Calculations on the (001) surface of tetragonal Rb5H4Cl (space group No. 139) (film thickness 9.3 Å) with DFT-PBE yield a vertical distance between the film's topmost and bottommost nuclei of 6.677 Å and a min. internuclear distance of 2.851 Å.

Calculations on the (111) surface of fluorite-type SrCl2 (space group No. 225) (film thickness 12.0 Å) with DFT-PBEsol yield a vertical distance between the film's topmost and bottommost nuclei of 10.15 Å.

With DFT-r2SCAN, we obtain for the (11-20) surface of trigonal GaCaGeH (space group No. 156) (film thickness 6.2 Å) a vertical distance between the film's topmost and bottommost nuclei of 5.920 Å and a min. internuclear distance of 1.639 Å.

Calculations on the (001) surface of pyrite-type HAlO2 (film thickness 11.9 Å) with DFT-PBEsol yield a vertical distance between the film's topmost and bottommost nuclei of 10.93 Å and a min. internuclear distance of 1.015 Å.